Calculated properties

PBEsol+DMFT predicts that Zr3PdNiCuAl3 (P-6) has a computed band gap of 0.00 eV. GGA-PBEsol gives orthorhombic Ag3PSe4 (Pmn2_1) a shear modulus (Hill average) of 12.31 GPa, a Young's modulus (Hill average) of 34.01 GPa, a Poisson's ratio (Hill average) of 0.382, a longitudinal speed of sound in a polycrystal of 3.283 km/s and a transverse speed of sound in a polycrystal of 1.436 km/s.